According to r2SCAN+rVV10, the (011) surface of Ag2CrTe4 (Imma) (a half-occupied layer of Ag termination above Ag and 2 Te) has a surface formation energy of 0.35 J/m^2. According to r2SCAN with HSE06 band edges, a S-on-Zn antisite in Mg2ZnS3 (Cc) has an E(+1/+2) - E_VBM of 0.39 eV, an E_CBM - E(+1/+2) of 3.71 eV, an E(0/+1) - E_VBM of 1.06 eV, an E_CBM - E(0/+1) of 3.04 eV, an E(-1/0) - E_VBM of 2.32 eV and an E_CBM - E(-1/0) of 1.78 eV.